DFT results

* CaGdMg6 (space group #225): r²SCAN net magnetic moment μ 1.1 Bohr magnetons per atom
* Bi4MgTe7 (space group P-3m1): r²SCAN+rVV10 net magnetic moment μ 0.0 Bohr magnetons per atom
* BaBr6Hf (space group #176): r²SCAN+rVV10 net magnetic moment μ 0.0 Bohr magnetons per atom
* SrSnP2Se6 (space group Pc): r²SCAN+rVV10 net magnetic moment μ 0.0 Bohr magnetons per atom
* Tl2Cd2Te3 (space group Pnma): r²SCAN net magnetic moment μ 0.0 Bohr magnetons per atom
* Co4F13 (space group #71): r²SCAN+U net magnetic moment μ 0.1 Bohr magnetons per atom
* TlHg3O2F3 (space group R-3m): r²SCAN+rVV10 net magnetic moment μ 0.0 Bohr magnetons per atom
* LiOs2Re (space group #225): r²SCAN net magnetic moment μ 0.0 Bohr magnetons per atom
* BrF5RbRu (space group #11): r²SCAN+rVV10 net magnetic moment μ 0.0 Bohr magnetons per atom
* H3LaMn (space group #123): r²SCAN net magnetic moment μ 0.0 Bohr magnetons per atom
* HfO3Rb2 (space group #36): r²SCAN+rVV10 net magnetic moment μ 0.0 Bohr magnetons per atom
* CuLiNb2Se4 (space group #58): r²SCAN+rVV10 net magnetic moment μ 0.0 Bohr magnetons per atom
* cubic Ca2Ge: PBE net magnetic moment μ 0.0 Bohr magnetons per atom
* F7RbTe (space group #160): PBE net magnetic moment μ 0.0 Bohr magnetons per atom
* Tb2BeS4 (space group Pm): r²SCAN+rVV10 (remark: 4f moments left out) net magnetic moment μ 0.0 Bohr magnetons per atom
* As2Ba2Bi (space group #69): PBE net magnetic moment μ 0.0 Bohr magnetons per atom
* IrPbY (space group #189): r²SCAN net magnetic moment μ 0.0 Bohr magnetons per atom
* B2F6OSr (space group #15): PBE net magnetic moment μ 0.0 Bohr magnetons per atom
* Ba2CaGa6 (space group #191): r²SCAN net magnetic moment μ 0.0 Bohr magnetons per atom
* NiO2Rb (space group #63): r²SCAN (remark: the magnetic order is undecided) net magnetic moment μ 0.0 Bohr magnetons per atom
* Fe2BS (space group P63/mmc): r²SCAN net magnetic moment μ 0.0 Bohr magnetons per atom
* Cu3PS3Se (space group #4): r²SCAN+rVV10 net magnetic moment μ 0.0 Bohr magnetons per atom
* I2Si (space group #164): rev-vdW-DF2 net magnetic moment μ 0.0 Bohr magnetons per atom
* K2AlTaS5 (space group P-1): r²SCAN+rVV10 net magnetic moment μ 0.0 Bohr magnetons per atom
* F2Mn3O2 (space group #12): r²SCAN net magnetic moment μ 0.0 Bohr magnetons per atom
* K9Mg8O30Sb7 (space group #8): r²SCAN+rVV10 net magnetic moment μ 0.0 Bohr magnetons per atom
* BC3N3Sr2 (space group #8): HSE06 net magnetic moment μ 0.0 Bohr magnetons per atom
* BiLiSr (space group #62): r²SCAN+D3 net magnetic moment μ 0.0 Bohr magnetons per atom
* Cu2MgO4 (space group #88): r²SCAN net magnetic moment μ 0.0 Bohr magnetons per atom
* RbScF4 (space group Pmmn): r²SCAN+rVV10 net magnetic moment μ 0.0 Bohr magnetons per atom
* Cs2F10K2V3 (space group #12): r²SCAN+U net magnetic moment μ 0.0 Bohr magnetons per atom
* Ge (space group P-6m2): r²SCAN net magnetic moment μ 0.0 Bohr magnetons per atom